With DD-RSH-CAM, we obtain for a phosphorus interstitial (P_i) in cubic dysprosium sesquioxide (remark: a lower state may be missing; the host's gap may be too wide; this method missed its lab check; 4f levels left out) a (+3/+1) defect level above the top of the valence band of 4.36 eV, a (+3/+1) defect level below the bottom of the conduction band of 2.38 eV, a (+1/−1) defect level above the top of the valence band of 4.73 eV, a (+1/−1) defect level below the bottom of the conduction band of 2.00 eV, a (−1/−3) defect level above the top of the valence band of 5.03 eV and a (−1/−3) defect level below the bottom of the conduction band of 1.70 eV. Calculations on yttrium at the molybdenum position (Y_Mo) in 2H-molybdenum(IV) selenide (P63/mmc, #194) with HSE (remark: a charge may not be stable; not checked against measurements) yield a (−2/−3) defect level above the top of the valence band of 1.37 eV and a (−2/−3) defect level below the bottom of the conduction band of 0.05 eV. With HSE, we obtain for Mg on Si's site in 3C-SiC (F-43m) (in its lowest form at each charge) (remark: not checked against measurements) a (0/−1) defect level above the top of the valence band of 0.82 eV, a pressure dependence of the (0/-1) level above EV, d(ET − EV)/dP of 2 meV/GPa and a pressure coefficient of the (0/-1) transition level relative to the conduction band, as depth below the CBM of -4 meV/GPa. Calculations on Nb on Si's site in beta-Si3N4 (P63/m) with HSE (remark: less sure for a partly filled d or f shell; the host's gap may be too narrow; this method missed its lab check) yield a (+1/0) defect level above the top of the valence band of 2.55 eV, a (+1/0) defect level below the bottom of the conduction band of 3.21 eV, a (0/−1) defect level above the top of the valence band of 3.91 eV, a (0/−1) defect level below the bottom of the conduction band of 1.86 eV, a (−1/−2) defect level above the top of the valence band of 5.14 eV and a (−1/−2) defect level below the bottom of the conduction band of 0.62 eV. With HSE, we obtain for Au_ad on free-standing ML InSe (remark: such values missed their lab check) a (+1/0) defect level above the top of the valence band of 1.34 eV, a (+1/0) defect level below the bottom of the conduction band of 0.93 eV, a vacuum-referenced (+1/0) charge transition level of -5.09 eV, a (0/−1) defect level above the top of the valence band of 2.00 eV, a (0/−1) defect level below the bottom of the conduction band of 0.27 eV and a vacuum-referenced (0/-1) charge transition level of -4.43 eV. With DD-r²SCAN, we obtain for C on O's site next to Ti on Hf's site in HfO2 (Pca21) (in its lowest form at each charge) (remark: the pair may not be bound; its two charges lie on unlike sites or axes; not checked against measurements) a (−2/−3) defect level above the top of the valence band of 5.36 eV, a pressure dependence of the (-2/-3) level above EV, d(ET − EV)/dP of 42 meV/GPa and a pressure coefficient of the (-2/-3) transition level relative to the conduction band, as depth below the CBM of -31 meV/GPa. With HSE, we obtain for a silicon interstitial (Si_i) in rhombohedral germanium(II) telluride (remark: a lower state may be missing; spin-orbit coupling matters here, and is left out; may be too deep; a charge may not be stable; a less sure level; this method missed its lab check) a (+2/−1) defect level above the top of the valence band of 0.26 eV and a (+2/−1) defect level below the bottom of the conduction band of 0.47 eV. With rev-vdW-DF2, we obtain for Mg on W's site in free-standing monolayer 2H-WS2 (remark: such values missed their lab check) a (+1/0) defect level above the top of the valence band of -0.02 eV, a (+1/0) defect level below the bottom of the conduction band of 1.88 eV, a vacuum-referenced (+1/0) charge transition level of -5.94 eV, a (0/−1) defect level above the top of the valence band of 0.95 eV, a (0/−1) defect level below the bottom of the conduction band of 0.92 eV and a vacuum-referenced (0/-1) charge transition level of -4.98 eV. With HSE, we obtain for copper at the zirconium position (Cu_Zr) in monoclinic zirconium(IV) oxide (in its lowest form at each charge) (remark: not checked against measurements) a (−2/−3) defect level above the top of the valence band of 4.17 eV, a pressure dependence of the (-2/-3) level above EV, d(ET − EV)/dP of 33 meV/GPa and a pressure coefficient of the (-2/-3) transition level relative to the conduction band, as depth below the CBM of -36 meV/GPa. Calculations on vanadium on Mo's site beside an adatom of H in free-standing monolayer 2H-MoTe2 with rev-vdW-DF2 (remark: the same atoms are lower as another defect; its spin or shape changed in this method; such values missed their lab check) yield a (0/−1) defect level above the top of the valence band of 1.30 eV, a (0/−1) defect level below the bottom of the conduction band of -0.19 eV, a vacuum-referenced (0/-1) charge transition level of -3.78 eV, a (−1/−2) defect level above the top of the valence band of 2.10 eV, a (−1/−2) defect level below the bottom of the conduction band of -0.99 eV and a vacuum-referenced (-1/-2) charge transition level of -2.98 eV. Calculations on titanium at the hafnium position (Ti_Hf) in hafnon (hafnium(IV) silicate) with DD-RSH-CAM (remark: less sure for a partly filled d or f shell; this method missed its lab check) yield a (0/−1) defect level above the top of the valence band of 4.27 eV, a (0/−1) defect level below the bottom of the conduction band of 4.60 eV, a (−1/−2) defect level above the top of the valence band of 7.30 eV and a (−1/−2) defect level below the bottom of the conduction band of 1.57 eV. With HISS, we obtain for B on Ga's site in wurtzite GaN (P63mc) (net spin 1 μB at charge +1 and 0 μB at charge 0) (remark: this method missed its lab check) a (+1/0) defect level above the top of the valence band of 0.63 eV and a (+1/0) defect level below the bottom of the conduction band of 3.43 eV. With r²SCAN+rVV10, we obtain for a vacancy of Mo in free-standing monolayer MoSSe (Janus 2H) (remark: such values missed their lab check) a (+1/0) defect level above the top of the valence band of 0.01 eV, a (+1/0) defect level below the bottom of the conduction band of 1.65 eV, a vacuum-referenced (+1/0) charge transition level of -5.87 eV, a (0/−1) defect level above the top of the valence band of 0.94 eV, a (0/−1) defect level below the bottom of the conduction band of 0.73 eV and a vacuum-referenced (0/-1) charge transition level of -4.94 eV. Calculations on palladium at the molybdenum position (Pd_Mo) in molybdenite (moly disulfide) (P63/mmc, #194) with DD-RSH-CAM (remark: a less sure level; less sure for a partly filled d or f shell; a charge may not be stable) yield a (+1/0) defect level above the top of the valence band of 0.01 eV and a (+1/0) defect level below the bottom of the conduction band of 1.46 eV. Calculations on tungsten at the zirconium position (W_Zr) in hafnium zirconate (P21, #4) (an ordered alloy) with G0W0@r²SCAN + r²SCAN relaxation energies (remark: spin-orbit coupling matters here, and is left out; less sure for a partly filled d or f shell; the carriers may be the host's own; a charge may not be stable; the host's gap may be too narrow; not converged with the cell's size; not checked against measurements) yield a (−3/−4) defect level above the top of the valence band of 5.50 eV. Calculations on Si-for-Sn substitution in a freestanding 1T-phase SnS2 monolayer with rev-vdW-DF2 (remark: such values missed their lab check) yield a (+2/0) defect level above the top of the valence band of -0.11 eV, a (+2/0) defect level below the bottom of the conduction band of 1.59 eV and a vacuum-referenced (+2/0) charge transition level of -7.05 eV. Calculations on interstitial H in wurtzite BeO (P63mc) with DD-RSH-CAM (remark: the host's gap may be too wide; this method missed its lab check) yield a (+1/−1) defect level above the top of the valence band of 7.03 eV and a (+1/−1) defect level below the bottom of the conduction band of 4.64 eV. With DD-RSH-CAM, we obtain for a substitutional selenium impurity (Se_Si) in diamond cubic elemental silicon a (+2/+1) defect level above the top of the valence band of 0.44 eV, a (+2/+1) defect level below the bottom of the conduction band of 0.65 eV, a (+1/0) defect level above the top of the valence band of 0.79 eV and a (+1/0) defect level below the bottom of the conduction band of 0.30 eV. In experiments on Si (Fd-3m), the defect level below the conduction band is 306.63 meV (for Se, double donor, neutral (0/+), ground state 1s(A1), isolated tetrahedral site, absorption), the defect level below the conduction band is 0.5932 eV (for Se, double donor, ++/+, substitutional, 1s(A1)), the defect level below the conduction band is 306.7 meV (for Se, donor, optical ionisation energy) and the defect level below the conduction band is 0.3 eV (for Se, donor, neutral substitutional Se (B-center), DLTS). Calculations on a vacancy of Si in α-quartz SiO2 (P3221) (net spin 0 μB at charge 0 and 1 μB at charge -1, in a metastable form at charge -1) with HSE (remark: one charge is never the lowest (negative U)) yield a (0/−1) defect level above the top of the valence band of 4.40 eV and a (0/−1) defect level below the bottom of the conduction band of 3.42 eV. Calculations on H_P in free-standing monolayer phosphorene with r²SCAN+rVV10 + SOC (remark: such values missed their lab check) yield a (0/−1) defect level above the top of the valence band of 1.43 eV, a (0/−1) defect level below the bottom of the conduction band of -0.40 eV and a vacuum-referenced (0/-1) charge transition level of -3.77 eV. Calculations on a tungsten interstitial (W_i) in rutile tin(IV) oxide with HSE (remark: a lower state may be missing; spin-orbit coupling matters here, and is left out; less sure for a partly filled d or f shell; the host's gap may be too narrow; this method missed its lab check) yield a (+4/+3) defect level above the top of the valence band of 2.10 eV and a (+4/+3) defect level below the bottom of the conduction band of 0.76 eV. With HSE, we obtain for chromium at the zinc position (Cr_Zn) in zinc telluride (F-43m, #216) (remark: spin-orbit coupling matters here, and is left out; less sure for a partly filled d or f shell; this method missed its lab check) a (0/−1) defect level above the top of the valence band of 1.27 eV and a (0/−1) defect level below the bottom of the conduction band of 1.05 eV. In the lab, ZnTe (F-43m) shows a defect level above the valence band of 1.4 eV (for Cr, acceptor (-/0), substitutional on cation site). With HSE, we obtain for chromium at the yttrium position (Cr_Y) in YAl3N4 (Cm, #8) (an ordered alloy) (remark: less sure for a partly filled d or f shell; the host's gap may be too narrow; this method missed its lab check) a (+2/+1) defect level above the top of the valence band of 0.58 eV, a (+2/+1) defect level below the bottom of the conduction band of 3.16 eV, a (+1/0) defect level above the top of the valence band of 2.20 eV, a (+1/0) defect level below the bottom of the conduction band of 1.54 eV, a (0/−1) defect level above the top of the valence band of 3.19 eV and a (0/−1) defect level below the bottom of the conduction band of 0.55 eV. With DD-RSH-CAM + a hydrogenic model with r²SCAN's band mass, we obtain for Zr on Ga's site in alpha-Ga2O3 (R-3c) (remark: less sure for a partly filled d or f shell; the host's gap may be too wide; this method missed its lab check) a (+1/0) defect level above the top of the valence band of 5.89 eV and a (+1/0) defect level below the bottom of the conduction band of 0.02 eV.